## Ti2CuAl8 (#123)
vdW-DF3-opt2 results
atomic volume: 15.6 Å³/atom

## Ti2VSi3 (#38), -1.6% biaxial strain parallel to (100)
TPSS results
density of states within about 0.2 eV of the Fermi energy: 0.581 states/eV per atom

## BaPdSi3 (#107)
mBEEF results
density of states within about 0.2 eV of the Fermi energy: 0.379 states/eV per atom

## Ga4AlN4As (#119)
r2SCAN+SOC results
atomic volume: 13.0 Å³/atom

## Mo4SSe7 (#156)
HISS+SOC results
calculated E_gap: 0.00 eV

## AuAg (#59)
HSE06 results
atomic volume: 17.6 Å³/atom

## Pd2Ni (#139), uniaxial strain ε = +1% along [001]
SevenNet-l3i5 (machine-learned potential) results
remark: doubtful: it relaxed to a cell whose proportions differ from the given one's by over 8%
wavenumber of the lowest-lying optical phonon at the Brillouin zone centre (negative if imaginary): 124.3 cm⁻¹

## HfZrRu2Sb2 (#115), uniaxial strain ε = -1.2% along [110]
r²SCAN results
wavenumber of the lowest-lying optical phonon at the Brillouin zone centre (negative if imaginary): 88.93 cm⁻¹

## CaInFeF6 (#149)
SevenNet-l3i5 (machine-learned potential) results
K_0: 27 GPa

## Cu4SnBi (#216)
r²SCAN results
wavenumber of the lowest-lying optical phonon at the Brillouin zone centre (negative if imaginary): 76.89 cm⁻¹

## AlB2P2As (#119), +2% biaxial strain parallel to (001), zero out-of-plane strain
SCAN results
energy relative to the unstrained structure: 10.49 meV atom⁻¹
half-trace of the in-plane stress tensor (compression negative): 5.453 GPa

## CsK2OCl (#127)
SevenNet-l3i5 (machine-learned potential) results
elastic stiffness coefficient c44: 6.80 GPa
VRH Poisson's ratio: 0.237
speed of sound (longitudinal, polycrystalline): 3.233 km/s
transverse wave speed c_T in a polycrystalline solid: 1.897 km/s
Θ_D (elastic): 197.9 K

## Y2SiS (#12)
MACE-MPA-0 (machine-learned potential) results
highest phonon frequency at q = 0 for the cell used in the calculation: 296.2 cm⁻¹

## ScInN2 (#12)
MACE-MPA-0 (machine-learned potential) results
atomic volume: 12.2 Å³/atom

## ScAgCuZn (#216)
rMS-RPBEl results
calculated E_gap: 0.00 eV

## Ni3S (#63)
r²SCAN results
unit-cell edge length a: 6.667 Å
unit-cell parameter b: 4.940 Å
c: 5.657 Å
density: 7.421 g/cc
mean NN distance: 2.143 Å
minimum distance from Ni to its nearest neighbors: 2.128 Å

## HfIn5Pt4 (#12)
vdW-DF2 results
density of states within about 0.4 eV of the Fermi energy: 0.291 states/eV per atom

## CdIn2SnAs4 (#121)
r²SCAN results
atomic volume: 28.4 Å³/atom

## Hg2Zn3S3Se2 (#160)
r²SCAN results
calculated E_gap: 0.37 eV

## LaMo2Sn2C (#123)
HSE12s results
elastic stiffness coefficient c33: 226.7 GPa
elastic stiffness coefficient c44: 79.98 GPa
VRH Poisson's ratio: 0.247
speed of sound (longitudinal, polycrystalline): 5.701 km/s
transverse wave speed c_T in a polycrystalline solid: 3.306 km/s
Θ_D (elastic): 408.7 K

## BiFeO3 (#6)
r²SCAN results
remark: not the ground state; doubtful
wavenumber of the lowest-lying optical phonon at the Brillouin zone centre (negative if imaginary): 52.31 cm⁻¹

## MgCaTe2 (P4/mmm)
PBEsol+D3 results
elastic stiffness coefficient c44: 22.92 GPa
VRH Poisson's ratio: 0.237
speed of sound (longitudinal, polycrystalline): 4.321 km/s
transverse wave speed c_T in a polycrystalline solid: 2.537 km/s
Θ_D (elastic): 274.1 K

## Ca2Rh3As (#166)
HSE12s results
K_0: 128 GPa

## FrAgCu2Se2 (#12), -2% biaxial strain parallel to (010)
r2SCAN+D3(BJ) results
energy relative to the unstrained structure: 2.962 meV atom⁻¹
half-trace of the in-plane stress tensor (compression negative): -0.801 GPa

## A15 Ta3Au (Pm-3n), +1% biaxial strain in the (001) plane, other dimensions held
PBEsol results
remark: without LO-TO splitting
maximum zone-center phonon frequency (no LO-TO splitting): 206 cm⁻¹

## Y3PdAg2 (#123), 0.5 GPa
HSE06 results
calculated E_gap: 0.00 eV

## KAg2PSe4 (#121), at the lattice parameters of KAg2PS4
HSE06 results
calculated lowest direct band-gap energy E_dir: 1.895 eV

## LiFeI4 (#82)
HSE06 results
Hill-averaged shear modulus G_H: 2.64 GPa
E_VRH: 6.47 GPa
highest phonon frequency at q = 0 for the cell used in the calculation: 275.6 cm⁻¹
largest local spin magnetic moment μ_spin: 3.947 μ_B
VRH Poisson's ratio: 0.225
speed of sound (longitudinal, polycrystalline): 1.427 km/s

## TiV2C2 (#166)
r²SCAN results
E_f: -0.79 eV atom⁻¹

## Zr2Cd3 (P4/nmm)
r²SCAN results
remark: without LO-TO splitting
maximum zone-center phonon frequency (no LO-TO splitting): 193 cm⁻¹

## Ra3Sr3Se2O4 (#2)
PBEsol results
E_f: -2.25 eV atom⁻¹

## RhSi2 (#225)
r²SCAN results
atomic volume: 15.0 Å³/atom